First-principles data

TeS4O14 (P21/c)
functional: r2SCAN+rVV10
enthalpy of formation: -1.21 eV per atom

AgAl₈ intermetallic (#139)
functional: DFT (r2SCAN)
enthalpy of formation: 0.03 eV per atom

strontium cadmium arsenide (Sr₂CdAs₂) (#36)
functional: HSE06+D3
enthalpy of formation: -1.12 eV per atom

bismuth scandium oxide (Bi₃ScO₆) (#148), spin-paired calculation
functional: r2SCANh
enthalpy of formation: -1.84 eV per atom

scandium gallium carbide (Sc₃GaC) (#221)
functional: DFT (r2SCAN)
enthalpy of formation: -0.79 eV per atom

Sc₄SbTe₄ (#12)
functional: DFT (r2SCAN)
enthalpy of formation: -1.37 eV per atom

lanthanum bismuth oxide (La₂Bi₄O₉) (#5)
functional: DFT (r2SCAN)
enthalpy of formation: -2.09 eV per atom

scandium indium selenide (ScInSe₂) (#166)
functional: r2SCAN+rVV10
enthalpy of formation: -1.36 eV per atom